Computed values

compound  symmetry  system  theory  remark  result
heavily niobium-doped β-Ga2O3 (C2/m) with dopants occupying 4.17% of the gallium sites (1.6×10²¹ atoms/cm³)  -  ordered neutral dopants, site CN = 6 (O neighbors), undoped-host lattice (r2SCAN), site sym. m, w/o SOC  HSE06 on r2SCAN geometries  this method missed its lab check; dopant states pin the Fermi level, so the carrier count is an estimate  optical effective mass along a (undoped host with as many electrons in rigid bands) 0.297 m_e; optical effective mass along b (undoped host with as many electrons in rigid bands) 0.296 m_e; optical effective mass normal to a and b (undoped host with as many electrons in rigid bands) 0.285 m_e
the gas-phase dissociative electron attachment e⁻ + SiCl3(NCO) → SiCl3⁻ + NCO  -  -  ωB97M-V//ωB97X-D3(BJ)  not checked against measurements  thermochemical threshold energy at 0 K 2.08 eV
the second intermediate in the aqueous cleavage of the Si-O bond of SiF3-OB(OH)3⁻ (a cluster model of borosilicate glass) by water  -  3 further explicit waters, in pure water, associative path; at this point: adduct  B3LYP-D4/C-PCM  -  Si-O distance (bond to the leaving group) 1.646 Å
IrF6* dissociation to IrF5* + F* on F/Ir(111) with an initial coverage of 9.7 F atoms/nm²  -  1.03 nm² of surface per periodic cell  rev-vdW-DF2  this method missed its lab check on clean surfaces' barriers  activation barrier from the adsorbed reactant 0.51 eV; energy of the transition state relative to the gas-phase reactant -1.71 eV; energy of the transition state less that on the clean surface, both relative to the gas 0.46 eV
cubic Al3Zr  -  r2SCAN-relaxed structure  LAK  -  product ρλ of resistivity and mean free path (constant mean free path) 9.79 ×10⁻¹⁶ Ω m²
cubic NiAl  Pm-3m, No. 221  (6 -1 1) free surface, unreconstructed, vicinal to Al-ended (100), lowest-energy edge termination in PBEsol at midway chemical potentials, whose least coordinated atom is Al with 7 neighbours, with 1 fewer Al atom per period than the crystal and its terraces would have  LDA on rescaled PBEsol geometries  not checked against measurements  surface energy (chemical potentials midway between the pure elements' limits) 2.30 J/m²
4H-SiC  P63mc  interstitial N next to interstitial N, 4H polytype, charge 0, C1 symmetry, local vibrational mode: the 5th highest of 5 found about its light atoms, in a phonon gap  DFT (r2SCAN)  its lab check passed, but had no case like this  isotope shift of the harmonic wavenumber (¹⁵N in place of ¹⁴N at both of the defect's N) -3.0 cm-1
SiH3Br(a) → SiH3(a) + Br(a) on the Mo(110) facet  -  -  harmonic transition-state theory on r2SCAN+rVV10//rev-vdW-DF2  the same calculation in rev-vdW-DF2 missed its lab check on barriers; it probably has a faster way to split; no saddle, as the path falls straight to the products  log10 of the forward rate constant in s⁻¹ (200 °C) 11.3; log10 of the forward rate constant in s⁻¹ (300 °C) 11.5; log10 of the forward rate constant in s⁻¹ (400 °C) 11.7; log10 of the backward rate constant in s⁻¹ (300 °C, per site at unit coverages) 0.5; log10 of the reaction probability per collision from the gas (300 °C) 0.0